DFT results

When a cubic thallium monoiodide(1 1 0) slab (5.9 Å film) is calculated with DFT-LDA, the ionisation energy is 5.73 eV. When TlI (Cmcm) is measured, the ionisation energy is 5.6 eV (photoelectric emission).
When a neutral native Li interstitial in tetragonal LiZnPS4 (lithium zinc thiophosphate) (space group I-4, No. 82) (35-atom cell) is calculated with DFT (PBEsol), the maximum change in position of a host atom is 0.114 Å.
We ran DFT (PBE) on a rhombohedral NbZrBSi(11-20) slab (space group R3m, No. 160) (6.8 Å film) and found that its N(E) within ~0.2 eV of EF is 0.773 states/eV per atom.
We ran optB86b-vdW on a sheet of C (space group R-3m) (2 layers) and found that its cleavage energy Ecl is 0.45 J/m2.
When a beta-gallium sesquioxide(1 0 0) slab (space group C2/m, No. 12) (11.9 Å film) is calculated with HSE06@PBE, the ionisation energy is 8.39 eV.
We ran SCAN on neutral antisite Sn on the Au sublattice (next to 9 Au and 3 Sn) in rhombohedral SnAu5 (space group R32, No. 155) (24-atom cell) (remark: doubtful) and found that its N(E) within ~0.4 eV of EF is 0.286 states/eV per atom.
We ran r2SCAN+rVV10 on the (1 0 0) surface plane of tetragonal TiAl (titanium monoaluminide) (space group P4/nmm, No. 129) (5.6 Å film) (remark: doubtful: it includes the strain energy of another functional's geometry) and found that its surface energy per unit area is 1.80 J/m2.
We ran DFT (PBE) on monoclinic SnPb2S2Se (space group Cm, No. 8) and found that its calculated energy band gap is 0.40 eV.